a shorted capacitor of polar (Pca21) Hf0.5Zr0.5O2 (001) between N-ended TiN(111) electrodes, 8 cation planes thick, ordered alloy, rock-salt TiN strained to fit the film, abrupt single-domain model, polarization counted from cubic fluorite, with 1/2 H added for each outermost cation at its top interface, polarized toward the top interface; TASK on r²SCAN+rVV10 geometries (remark: not checked against measurements; an electrode reconstructed); normal component of the electric field within the film (negative if directed against the polarisation) 7.5 MV/cm
short-circuited W(110)/Hf0.5Zr0.5O2(001)/W(110) capacitor with a polar Pca2_1 film, 8 cation planes thick, ordered alloy, bcc W strained to fit the film, abrupt single-domain model, polarization counted from cubic fluorite, with Hf in place of all the outermost cations at its top interface, polarized toward the top interface; r²SCAN+rVV10 (remark: not checked against measurements); normal component of the electric field within the film (negative if directed against the polarisation) 2.6 MV/cm
polar Pca2_1 Hf0.5Zr0.5O2(001) slab between the O faces of two IrO2(100) electrodes shorted together, 8 cation planes thick, ordered alloy, rutile IrO2 strained to fit the film, abrupt single-domain model, polarization counted from cubic fluorite, with 1 O removed for each outermost cation at its top interface, polarized toward the top interface; RPBE on r²SCAN+rVV10 geometries (remark: not checked against measurements; some inner layers became tetragonal or distorted; an electrode reconstructed); normal component of the electric field within the film (negative if directed against the polarisation) -9.9 MV/cm
shorted BaTiO3-based FeCAP (P4mm phase, (001) orientation) with Pt(001) electrodes, 17 cation planes thick, ending in BaO, fcc Pt strained to fit the film, abrupt single-domain model, with Pb in place of all the outermost cations at its top interface, polarized toward the top interface; LDA on r²SCAN+rVV10 geometries (remark: not checked against measurements); normal component of the electric field within the film (negative if directed against the polarisation) -0.3 MV/cm
polar Pca2_1 ZrO2(001) slab between the Ti faces of two TiN(111) electrodes shorted together, 8 cation planes thick, rock-salt TiN strained to fit the film, abrupt single-domain model, polarization counted from cubic fluorite, with 1/2 O removed for each outermost cation at its top interface, polarized toward the top interface; RPBE on r²SCAN+rVV10 geometries (remark: not checked against measurements; a band edge is near the Fermi level in r2SCAN+rVV10, so carriers may spill into the film); normal component of the electric field within the film (negative if directed against the polarisation) -3.1 MV/cm
short-circuited Ru(0001)/Hf0.5Zr0.5O2(111)/Ru(0001) capacitor with a polar Pca2_1 film, 6 cation planes thick, ordered alloy, hcp Ru strained to fit the film, abrupt single-domain model, polarization counted from cubic fluorite, with Mo in place of the metal of the electrode's first plane at its top interface, polarized toward the top interface; LDA on r²SCAN+rVV10 geometries (remark: not checked against measurements); normal component of the electric field within the film (negative if directed against the polarisation) -2.8 MV/cm
a shorted capacitor of wurtzite Al0.67Sc0.33N (0001) between Ru(0001) electrodes, 10 cation planes thick, ordered alloy with zigzag chains of the rarer cation, hcp Ru strained to fit the film, abrupt single-domain model; RPBE on r²SCAN+rVV10 geometries (remark: not checked against measurements); normal component of the electric field within the film (negative if directed against the polarisation) 1.4 MV/cm
polar Pca2_1 Hf0.5Zr0.5O2(001) slab between the N faces of two WN(0001) electrodes shorted together, 8 cation planes thick, ordered alloy, NiAs-type WN strained to fit the film, abrupt single-domain model, polarization counted from cubic fluorite; r²SCAN+rVV10 (remark: not checked against measurements; the electrode is strained by up to 7.2%; the relaxation didn't fully converge; an electrode reconstructed); normal component of the electric field within the film (negative if directed against the polarisation) 11.2 MV/cm
t-KNbO3(001) (space group P4mm) between VN(001) electrodes in short circuit, 17 cation planes thick, ending in KO, rock-salt VN strained to fit the film, started as one domain, polarity named as it started; LDA on r²SCAN+rVV10 geometries (remark: not checked against measurements; the film split into two opposed domains, so its polarization and field are only means; carriers spilled into the film in r2SCAN+rVV10, so barriers and fields reflect a pinned band edge, not the interface; rough, as the potential in the film isn't linear); normal component of the electric field within the film (negative if directed against the polarisation) -0.1 MV/cm
short-circuited Ru(0001)/HfO2(111)/Ru(0001) capacitor with a polar Pca2_1 film, 6 cation planes thick, hcp Ru strained to fit the film, abrupt single-domain model, polarization counted from cubic fluorite, with 1/2 O added and 1/2 H added for each outermost cation at its top interface, polarized away from the top interface; TASK on r²SCAN+rVV10 geometries (remark: not checked against measurements); normal component of the electric field within the film (negative if directed against the polarisation) -1.8 MV/cm
a shorted capacitor of polar (Pca21) Hf0.5Zr0.5O2 (001) between Ta-ended TaN(111) electrodes, 8 cation planes thick, ordered alloy, rock-salt TaN strained to fit the film, abrupt single-domain model, polarization counted from cubic fluorite, with 1/2 H added for each outermost cation at its top interface, polarized toward the top interface; PBEsol on r²SCAN+rVV10 geometries (remark: not checked against measurements; an electrode reconstructed); normal component of the electric field within the film (negative if directed against the polarisation) 0.1 MV/cm
short-circuited Nb(110)/HfO2(001)/Nb(110) capacitor with a polar Pca2_1 film, 8 cation planes thick, bcc Nb strained to fit the film, abrupt single-domain model, polarization counted from cubic fluorite; PBEsol on r²SCAN+rVV10 geometries (remark: not checked against measurements); normal component of the electric field within the film (negative if directed against the polarisation) 2.6 MV/cm
short-circuited Au(111)/Hf0.5Zr0.5O2(001)/Au(111) capacitor with a polar Pca2_1 film, 8 cation planes thick, ordered alloy, fcc Au strained to fit the film, abrupt single-domain model, polarization counted from cubic fluorite; TASK on r²SCAN+rVV10 geometries (remark: not checked against measurements; an electrode reconstructed); normal component of the electric field within the film (negative if directed against the polarisation) 0.6 MV/cm
shorted KNbO3-based FeCAP (P4mm phase, (001) orientation) with Ag(001) electrodes, 17 cation planes thick, ending in NbO2, fcc Ag strained to fit the film, started as one domain, polarity named as it started; TASK on r²SCAN+rVV10 geometries (remark: not checked against measurements; the film split into two opposed domains, so its polarization and field are only means; sensitive to the k-mesh; carriers spilled into the film in r2SCAN+rVV10, so barriers and fields reflect a pinned band edge, not the interface; rough, as the potential in the film isn't linear); normal component of the electric field within the film (negative if directed against the polarisation) 0.2 MV/cm
slab of Pca2_1 Hf0.5Zr0.5O2(001) in contact on both sides with the Co face of short-circuited CoSi2(001) electrodes, 8 cation planes thick, ordered alloy, fluorite-type CoSi2 strained to fit the film, abrupt single-domain model, polarization counted from cubic fluorite; PBEsol in Quantum ESPRESSO on r²SCAN+rVV10 geometries (remark: not checked against measurements; the electrode is strained by up to 5.1%); normal component of the electric field within the film (negative if directed against the polarisation) 8.5 MV/cm
a shorted capacitor of polar (Pca21) HfO2 (001) between LaO-ended LaNiO3(001) electrodes, 8 cation planes thick, cubic perovskite LaNiO3 strained to fit the film, abrupt single-domain model, polarization counted from cubic fluorite; PBEsol in Quantum ESPRESSO on r²SCAN+rVV10 geometries (remark: not checked against measurements; the electrode is strained by up to 6.6%; an electrode reconstructed); normal component of the electric field within the film (negative if directed against the polarisation) -1.8 MV/cm